PtNi<sub>4</sub>Zn (Cmmm), alternating spin-up and spin-down (001) planes
functional: DFT-r2SCAN
magnetization M: 0.00 μB per atom

HfNi<sub>7</sub> (P-6m2)
functional: GAM
magnetization M: 0.25 μB per atom

FeB (Cmcm), +1.5% strain along [010], no Poisson relaxation
functional: DFT (LDA)
magnetization M: 0.55 μB per atom
expt.: unstrained FeB (Pnma): saturation moment per atom 0.56 μB (extrapolated to 0 K)

Nb4CrB6 (Cmmm)
functional: MS0
magnetization M: 0.19 μB per atom

CrTi<sub>2</sub>NbN<sub>4</sub> (Cm), up-up-down spin configuration
functional: DFT-r2SCAN
magnetization M: 0.11 μB per atom

BaCr2O5 (Pmmn), +4.5% uniaxial strain along [001], other dimensions held
functional: DFT-r2SCAN
magnetization M: 0.00 μB per atom

CsCl-type CoSi (Pm-3m)
functional: r2SCAN-L
magnetization M: 0.39 μB per atom

Ti3ReSe8 (P-3m1, no. 164)
functional: rev-vdW-DF2
magnetization M: 0.06 μB per atom